Simulation summary

PBEsol on HSE06 geometries predicts that sulfur substituting for oxygen neighboring indium substituting for gallium (SO–InGa) in β-Ga2O3 [#12] (charge +1, spin 1/2, on the O site with 3 Ga at a mean 1.91 Å and the Ga site with 6 O at a mean 2.00 Å, about C1 symmetry, nucleus: Ga with 4 O at 1.81 to 1.89 Å, 2.88 Å from the atom with the most spin) (remark: this charge is never the stable one) has a nuclear quadrupole coupling constant (NQCC) of gallium-69 of 18.4 MHz and a Voronoi atomic spin population ρ of -0.002 electrons.
DD-PBE0 on HSE06 geometries gives silicon substituting for gallium neighboring lithium substituting for gallium (SiGa–LiGa) in wurtzite GaN (charge 0, spin 1/2, about Cs symmetry, nucleus: Ga with 4 N at 1.93 to 1.96 Å, 1.94 Å from the atom with the most spin, mean of 2 alike) a nuclear quadrupole coupling constant (NQCC) of gallium-69 of 15.0 MHz and a Voronoi atomic spin population ρ of -0.006 electrons.